* Pr2GaTe (Cmcm): DFT-r2SCAN (remark: 4f moments left out; the magnetic order is undecided) maximum local magnetic moment 0.08 Bohr magnetons, magnetization 0.03 T, abs((N_↑ − N_↓)/(N_↑ + N_↓)) at EF 4 %, energy by which FM order is favored over the best competing order 3 meV per magnetic atom